When TiMoN (No. 119) is calculated with DFT-PBE, the unit cell dimension a is 4.246 Å, the unit cell dimension c is 8.028 Å, the mass density is 7.241 g/cm^3, the mean NN distance is 2.083 Å and the shortest interatomic contact is 2.079 Å. We ran DFT-PBEsol on Ta$_{2}$WMo$_{2}$ (No. 69) and found that its density of states within about 0.2 eV of the Fermi energy is 0.539 states/eV per atom. When Al2PAs (R-3m) is calculated with DFT-PBE (remark: without LO-TO splitting), the highest optical phonon frequency at Γ is 316 cm-1. When PbCdTe2 (R-3m) is calculated with DFT-PBEsol, the minimum optical phonon frequency ω$_{min}$ at the Γ point (imaginary modes negative) is 54.97 cm-1. When a (11$\bar{2}$0) slab of ordered In$_{0.5}$Ga$_{0.5}$P$_{0.5}$Sb$_{0.5}$ (No. 156) (d$_{slab}$ = 8.4 Å) is calculated with PET-MAD-S 1.6 (machine-learned potential), the specific surface energy is 0.3 J/m2. When a two-dimensional structure of ZrSn$_{3}$S$_{8}$ (No. 12) (1-layer) is calculated with rev-vdW-DF2, the conduction band minimum below the vacuum level is 6.1 eV. When a (100) slab of ordered Sn$_{0.25}$Si$_{0.75}$ (No. 10) (H-terminated 17.1 Å slab) is calculated with DFT-PBEsol, the conduction band minimum below the vacuum level is 4.1 eV. We ran SevenNet-l3i5+D3(BJ) (machine-learned potential) on Li$_{9}$Bi$_{2}$Sb (No. 71) and found that its bulk modulus is 44 GPa. When a (11$\bar{2}$0) slab of ordered InAs$_{0.5}$Sb$_{0.5}$ (No. 156) (d$_{slab}$ = 8.9 Å) is calculated with DFT-r2SCAN, the mean NN distance is 2.673 Å, the z$_{max}$ − z$_{min}$ of the slab's atomic positions is 7.609 Å and the shortest interatomic contact is 2.601 Å. When a (11$\bar{2}$0) slab of HfNbC$_{2}$ (No. 187) (d$_{slab}$ = 4.8 Å) is calculated with DFT-r2SCAN, the work function is 3.6 eV. We ran DFT-r2SCAN on a (100) slab of Nb$_{4}$CN$_{2}$ (No. 139) (d$_{slab}$ = 6.6 Å) and found that its work function is 3.4 eV. We ran AM05 on the (001) surface of MgAl4 (C2/m) (12.5 Å film) and found that its work function is 4.1 eV. In experiments on TlBiSe2 (R-3m), a = 4.24, c = 22.33 Å (rhombohedral). We ran DFT-PBE on TlBiSe$_{2}$ (No. 166) and found that its unit cell dimension a is 4.317 Å, its unit cell dimension c is 22.91 Å, its mass density is 7.697 g/cm^3, its mean NN distance is 3.068 Å and its shortest interatomic contact is 2.990 Å. We ran rVV10 on In$_{2}$GaSe$_{4}$ (No. 156) and found that its density of states within about 0.2 eV of the Fermi energy is 0.443 states/eV per atom. We ran DFT-PBE on the (110) surface of IrNiSi2 (Pmc21) (8.7 Å film) and found that its density of states within about 0.2 eV of the Fermi energy is 0.431 states/eV per atom. Experiment gives Ni (Fm-3m) a mean surface energy of 1.86 J/m². We ran revPBE on a (001) slab of Ni (d$_{slab}$ = 5.2 Å) (remark: doubtful: it includes the strain energy of another functional's geometry) and found that its specific surface energy is 2.0 J/m2.